| Formula | Symmetry | System | Functional | Remark | Total energy minus that of the P3m1 configuration in which 0% of pairs are unlike [meV per atom] |
|---|---|---|---|---|---|
| W2SSe2Te | P3m1, trigonal | 5% unlike-species pairs, P3m1 ordering | r2SCAN | doubtful: it includes the strain energy of another functional's geometry | 1.007 |
| In4TeSe2S | P3m1, trigonal | 25% unlike-species pairs, P3m1 ordering | r2SCAN+rVV10 | doubtful: it includes the strain energy of another functional's geometry | -0.538 |
| TiSnSe4 | Pmn2_1, orthorhombic | - | PBEsol | doubtful: it includes the strain energy of another functional's geometry | 15.82 |